Calculated properties

Compound & Case & Theory & Ground-state spin multiplicity \\
\hline
gaseous HfBr⁻ & anion of: hafnium monobromide & ωB97M-V//ωB97X-D3(BJ) & 3 \\
gaseous Sn(SH) & name: (sulfanyl)tin & ωB97M-V//ωB97X-D3(BJ) & 2 \\
gaseous AuCl3⁺ & rearranged, cation of: gold trichloride & ωB97M-V//ωB97X-D3(BJ) & 2 \\
gaseous AsEt2 & - & ωB97M-V//PBE0-D3(BJ) & 2 \\